First-principles data

diamond cubic Si in Fd-3m, B on Si's site next to C on Si's site by HSE06 (remark: shallow levels aren't counted) -> only stable charge state -1 e
diamond-cubic Ge in Fd-3m, Ga on Ge's site by HSE06 (remark: shallow levels aren't counted) -> only stable charge state -1 e
zinc-blende GaAs in F-43m, Se on As's site by HSE06 (remark: shallow levels aren't counted) -> only stable charge state 1 e